Computed values

## W monomer on bare MgO(100), no reaction with the surface
r2SCAN+rVV10 results
remark: this method missed its lab check
Eb = E_slab + E_atom − E_slab+atom: 1.38 eV

## a-In–Ga–Zn–O with cation ratio In:Ga:Zn = 3:1:1, In atom (bonded to 5 O at 2.05 to 2.19 Å), quenched structure 4, no defects
HSE06 on r2SCAN geometries results
remark: such values missed their lab check, which had only other elements; a learned potential made the glass
¹¹⁵In C_Q: 345 MHz